DFT results

| Crystal | Symmetry | Functional | Volume [Å^3/atom] |
|---|---|---|---|
| monoclinic K2LaPuS4 | P2/m, no. 10 | r2SCAN+rVV10 | 27.8 |
| triclinic Na2Mo2O7 | P-1, no. 2 | r2SCAN | 16.9 |
| tetragonal Ba2LaAg | P4mm, no. 99 | r2SCAN | 43.0 |
| Sc4AuSiC2 | P-6m2 | r2SCAN | 16.5 |
| Y4CuAt5 | C2/m | r2SCAN+rVV10 | 35.1 |
| monoclinic PdGa2Al8 | C2/m, no. 12 | r2SCAN | 15.8 |
| orthorhombic YIrGa4 | Pmma, no. 51 | r2SCAN | 17.9 |
| Zr5Ru4Pt | P4/mmm | r2SCAN | 17.6 |
| tetragonal MgCu4 | I4/m, no. 87 | r2SCAN | 12.6 |
| triclinic Na3AlF7 | P-1, no. 2 | r2SCAN | 11.8 |
| monoclinic Sr2Al2Ge2P | C2/m, no. 12 | r2SCAN | 24.3 |
| monoclinic Y4Zn | C2/m, no. 12 | r2SCAN | 29.2 |